First-principles data

* PbGe<sub>8</sub>C (#160): r²SCAN ρ<sub>calc</sub> 5.968 g/cm^3, mean NN distance 2.356 Å, unit cell dimension a 3.959 Å, cell length c 49.21 Å, average nearest-neighbor distance at the 4-coordinate Pb site 2.641 Å
* Ni<sub>6</sub>Cu<sub>2</sub>Sn<sub>4</sub>BiSb (#1): r²SCAN ρ<sub>calc</sub> 8.977 g/cm^3, mean NN distance 2.527 Å, unit cell dimension a 6.333 Å, unit-cell edge length b 6.539 Å, cell length c 6.545 Å, mean radius of the first coordination shell around the copper site 2.731 Å
* B1 RbF, uniaxially strained by -1% along [110]: GGA-PBEsol ρ<sub>calc</sub> 3.952 g/cm^3, mean NN distance 2.797 Å, minimum first-shell distance around F 2.797 Å, largest F–ligand distance in the first coordination shell 2.806 Å, mean strain normal to the load axis 0.296 % [lab value: unstrained RbF (rock salt, Fm-3m): density = 3.843 g/cm³ (300 K, X-ray density)]
* SrLiAs (#194): r²SCAN ρ<sub>calc</sub> 3.955 g/cm^3, mean NN distance 2.824 Å, unit cell dimension a 4.480 Å, cell length c 8.187 Å, average nearest-neighbor distance at the 3-coordinate Li site 2.587 Å
* LuHBrI (#164), P-3m1 chemical order, 25% hetero-pairs: HSE06+D3 ρ<sub>calc</sub> 6.630 g/cm^3, mean NN distance 2.586 Å, unit cell dimension a 3.832 Å, cell length c 30.16 Å
* Co<sub>2</sub>Ru<sub>2</sub>Ni<sub>3</sub> (#160): GGA-PBEsol ρ<sub>calc</sub> 10.27 g/cm^3, mean NN distance 2.478 Å, unit cell dimension a 2.556 Å, cell length c 42.56 Å, average nearest-neighbor distance at the 12-coordinate Ru site 2.574 Å
* CoAl6 (R-3m): GGA-PBEsol ρ<sub>calc</sub> 3.506 g/cm^3, mean NN distance 2.647 Å, unit cell dimension a 2.813 Å, cell length c 45.79 Å, average nearest-neighbor distance at the 12-coordinate Al site 2.793 Å
* TiW (#123): r²SCAN ρ<sub>calc</sub> 12.10 g/cm^3, mean NN distance 2.744 Å
* Sc7Fe2Te2 (Imm2): GGA-PBEsol ρ<sub>calc</sub> 5.033 g/cm^3, mean NN distance 2.666 Å, unit cell dimension a 3.640 Å, unit-cell edge length b 14.41 Å, cell length c 8.575 Å, average nearest-neighbor distance at the 7-coordinate Fe site 2.636 Å
* InMnGe (#129): GGA-PBEsol ρ<sub>calc</sub> 7.963 g/cm^3, mean NN distance 2.581 Å, unit cell dimension a 4.047 Å, cell length c 6.170 Å, average nearest-neighbor distance at the 9-coordinate In site 2.842 Å
* barium iron molybdenum oxide Ba₂FeMoO₆ (P4/mmm): r²SCAN (remark: doubtful) ρ<sub>calc</sub> 6.567 g/cm^3, mean NN distance 2.141 Å, unit cell dimension a 5.744 Å, cell length c 4.004 Å, average nearest-neighbor distance at the 12-coordinate Ba site 2.859 Å
* Sc<sub>2</sub>Zn (#139): r²SCAN ρ<sub>calc</sub> 4.104 g/cm^3, mean NN distance 2.873 Å, unit cell dimension a 3.297 Å, cell length c 11.56 Å, average nearest-neighbor distance at the 12-coordinate Zn site 3.014 Å
* Cd<sub>3</sub>In (#221), +2.4% (001) biaxial strain: r²SCAN ρ<sub>calc</sub> 8.043 g/cm^3, mean NN distance 3.186 Å, minimum first-shell distance around Cd 3.186 Å, largest Cd–ligand distance in the first coordination shell 3.253 Å, out-of-plane strain ε<sub>⊥</sub> for the (001) orientation -1.872 %
* NiTeBr (#160): rVV10 ρ<sub>calc</sub> 6.239 g/cm^3, mean NN distance 2.588 Å, unit cell dimension a 3.670 Å, cell length c 18.23 Å, average nearest-neighbor distance at the 6-coordinate Ni site 2.589 Å
* LaOBr (#129): HSE06+D3 ρ<sub>calc</sub> 6.090 g/cm^3, mean NN distance 2.682 Å, unit cell dimension a 4.117 Å, cell length c 7.555 Å, average nearest-neighbor distance at the 4-coordinate La site 2.380 Å [lab value: density = 6.11 g/cm³ (PbFCl type, X-ray density from lattice constants, X-ray diffraction), a = 4.145, c = 7.359 Å (PbFCl type)]
* CrCu4Rh2Pd (P-4m2): GGA-PBEsol ρ<sub>calc</sub> 10.28 g/cm^3, mean NN distance 2.553 Å, unit cell dimension a 3.689 Å, cell length c 7.338 Å, average nearest-neighbor distance at the 12-coordinate Cu site 2.605 Å
* Fe5Ni3 (I4/mmm): r²SCAN ρ<sub>calc</sub> 8.199 g/cm^3, mean NN distance 2.450 Å, unit cell dimension a 4.103 Å, cell length c 10.96 Å, average nearest-neighbor distance at the 8-coordinate Ni site 2.465 Å
* TiMoP<sub>2</sub> (#194): r²SCAN ρ<sub>calc</sub> 5.785 g/cm^3, mean NN distance 2.466 Å, unit cell dimension a 3.249 Å, cell length c 12.92 Å, average nearest-neighbor distance at the 6-coordinate Ti site 2.495 Å
* USb<sub>2</sub> (#62): GGA-PBEsol ρ<sub>calc</sub> 10.25 g/cm^3, mean NN distance 3.041 Å, unit cell dimension a 7.418 Å, unit-cell edge length b 4.166 Å, cell length c 10.10 Å, mean radius of the first coordination shell around the antimony site 3.143 Å [lab value: USb2 (tetragonal, P4/nmm): density = 10.04 g/cm³]
* GeH<sub>3</sub>BCl<sub>5</sub>NSi (#11): r2SCAN+D3(BJ) ρ<sub>calc</sub> 2.136 g/cm^3, mean NN distance 1.685 Å, unit cell dimension a 7.511 Å, unit-cell edge length b 6.884 Å, cell length c 9.208 Å, lattice angle β of the conventional cell 92.58 deg
* Zr<sub>7</sub>Mo (#123): r²SCAN ρ<sub>calc</sub> 6.980 g/cm^3, mean NN distance 3.002 Å, unit cell dimension a 4.939 Å, cell length c 7.163 Å, mean radius of the first coordination shell around the zirconium site 3.205 Å
* Lu2Nb2O7 (Fd-3m): r²SCAN ρ<sub>calc</sub> 8.165 g/cm^3, mean NN distance 2.095 Å, unit cell dimension a 10.18 Å, average nearest-neighbor distance at the 6-coordinate Nb site 2.054 Å
* ZnPb<sub>4</sub>Te<sub>2</sub>Se<sub>3</sub> (#8): HSE ρ<sub>calc</sub> 7.548 g/cm^3, mean NN distance 2.778 Å, unit cell dimension a 13.60 Å, unit-cell edge length b 6.232 Å, cell length c 9.749 Å, lattice angle β of the conventional cell 132.4 deg
* Au5Pd2Zn (I4/mmm): r²SCAN ρ<sub>calc</sub> 15.96 g/cm^3, mean NN distance 2.816 Å, unit cell dimension a 4.125 Å, average nearest-neighbor distance at the 12-coordinate Au site 2.856 Å
* Ir<sub>4</sub>Pt<sub>5</sub> (#139): GGA-PBEsol ρ<sub>calc</sub> 22.12 g/cm^3, mean NN distance 2.720 Å, unit cell dimension a 8.232 Å, cell length c 3.866 Å, average nearest-neighbor distance at the 12-coordinate Ir site 2.736 Å
* VNi3Se4 (Imm2): r²SCAN ρ<sub>calc</sub> 5.837 g/cm^3, mean NN distance 2.315 Å, unit cell dimension a 7.353 Å, unit-cell edge length b 7.611 Å, cell length c 11.04 Å
* InGaSe2 (R-3m): r²SCAN ρ<sub>calc</sub> 5.960 g/cm^3, mean NN distance 2.847 Å
* EuSnSeTe (#119): GGA-PBEsol ρ<sub>calc</sub> 6.680 g/cm^3, mean NN distance 2.998 Å, unit cell dimension a 6.196 Å, cell length c 12.36 Å, average nearest-neighbor distance at the 6-coordinate Eu site 3.098 Å
* Pt3AgAu (P1): r²SCAN ρ<sub>calc</sub> 18.46 g/cm^3, mean NN distance 2.795 Å, unit cell dimension a 4.848 Å, unit-cell edge length b 4.848 Å, cell length c 11.92 Å
* Mn<sub>3</sub>Hg<sub>3</sub>S<sub>4</sub>Te<sub>2</sub> (#156): r²SCAN ρ<sub>calc</sub> 5.902 g/cm^3, mean NN distance 2.559 Å, unit cell dimension a 4.251 Å, cell length c 20.67 Å, average nearest-neighbor distance at the 4-coordinate Mn site 2.548 Å
* NiZnAs (#31): r²SCAN ρ<sub>calc</sub> 7.537 g/cm^3, mean NN distance 2.387 Å, unit cell dimension a 3.830 Å, unit-cell edge length b 6.428 Å, cell length c 7.122 Å, smallest separation between any nickel atom and another atom 2.342 Å
* La<sub>2</sub>CoPtC (#123): r²SCAN ρ<sub>calc</sub> 8.929 g/cm^3, mean NN distance 2.421 Å, unit cell dimension a 5.302 Å, cell length c 3.597 Å, average nearest-neighbor distance at the 22-coordinate Pt site 3.686 Å